Simulation summary

formula  symmetry  theory  result
Pb(SeH)I  P63mc  r2SCAN+rVV10 shifted to the HSE06 gap  refractive index extrapolated to infinite wavelength 2.44; optical permittivity ε_opt 5.97; real part of the complex refractive index at 589 nm 2.65; zero-frequency electronic birefringence Δn(0) 0.174; Δn(589 nm) 0.250; direct absorption edge (α = 1 μm⁻¹) 3.17 eV
Aurivillius-phase La2Bi2Ti3O12  -  r2SCAN shifted to the HSE06 gap  refractive index extrapolated to infinite wavelength 2.30; optical permittivity ε_opt 5.28; real part of the complex refractive index at 589 nm 2.37; zero-frequency electronic birefringence Δn(0) 0.026; Δn(589 nm) 0.032; V_d 26
C32H40N2O4  P1  r2SCAN+rVV10 shifted to the HSE06 gap  refractive index extrapolated to infinite wavelength 1.73; optical permittivity ε_opt 2.99; real part of the complex refractive index at 589 nm 1.78; zero-frequency electronic birefringence Δn(0) 0.264; Δn(589 nm) 0.327; V_d 19
CsTlCoBr4  P21/m  r2SCAN+U+rVV10 shifted to the HSE06 gap  refractive index extrapolated to infinite wavelength 1.89; optical permittivity ε_opt 3.58; real part of the complex refractive index at 589 nm 1.95; zero-frequency electronic birefringence Δn(0) 0.044; Δn(589 nm) 0.048; V_d 23